DFT results

Within PET-OMat-S (machine-learned potential), IrCo3Ni2 [P-3m1] is found to have a formation energy of 0.07 eV per atom.

hexagonal VWS₄ [#187] was studied in LDA (remark: doubtful: it includes the strain energy of another functional's geometry), where its formation energy equals -1.05 eV per atom.